{"formula": "MoSi2", "sg": "I4/mmm, no. 139", "case": "cleavage along a (001) plane doped with Ta at Mo sites, C11b structure, Ta sheet of 2.44 nm⁻² or 1 per 4 primitive surface cells, uncharged cell, fracture plane between atomic layers spaced 1.33 Å, Si outermost on each face", "xc": "PBEsol on rescaled r²SCAN geometries", "remark": "not checked against measurements", "change in the rigid work of separation per Ta atom (from the pure crystal's) [eV]": -0.07, "peak traction (in rigid separation, estimated at r2SCAN's peak opening) [GPa]": 35.3, "relative change in the peak traction (from the pure crystal's, estimated at r2SCAN's peak opening) [%]": -1.5}